r²SCAN run on LaCuSb2O7Cl (P4/mmm) finished: magnetic moment per atom = 0.09 μB/atom
GGA-PBEsol run on Rh5PtNi4 (P3m1), -3.6% uniaxial deformation along [0001], cell otherwise fixed (remark: doubtful) finished: mean nearest-neighbor separation = 2.467 Å, shortest Pt nearest-neighbour distance = 2.644 Å, maximum first-shell bond length around platinum = 2.714 Å
GGA-PBEsol run on VFeIr2 (Pmmm) finished: cell volume per atom = 13.0 Å³/atom
SOGGA run on SrCd5Bi4 (P-3m1) finished: calculated band-gap energy = 0.00 eV
SevenNet-0 (machine-learned potential) run on FePd6Sb (P4/mmm), under biaxial strain of +3% in the (001) plane finished: energy relative to the unstrained structure = 9.033 meV atom⁻¹, average in-plane stress (tensile positive) = 2.567 GPa
rMS-RPBEl run on VReFe4 (F-43m) (remark: doubtful) finished: DOS within ~0.2 eV of E_F = 1.256 states/eV per atom, spin polarization P close to the Fermi level = 5.57 %, largest single-site spin moment (m_max) = 1.724 μ_B
PET-OMat-S (machine-learned potential) run on Pd4GeSi (P4/mmm) finished: lowest optical-branch frequency at the BZ center (negative for an imaginary mode) = 102.4 cm-1
r²SCAN run on Na2SrSe2 (P-3m1) finished: hole conductivity effective mass (directional harmonic mean) = 0.757 m_e
HLE17 run on thortveitite (scandium disilicate), at 5 GPa finished: calculated band-gap energy = 4.69 eV
DFT-LDA run on CdMgSeTe (Pmn21) finished: effective mass of electrons = 0.11 m_e
GGA-PBEsol run on NdIrAs (I41md), at the lattice parameters of NdIrP finished: calculated band-gap energy = 0.00 eV
rev-vdW-DF2 run on AuCl3 (gold(III) chloride) (P21/c), at 8 GPa finished: cell volume per atom = 20.0 Å³/atom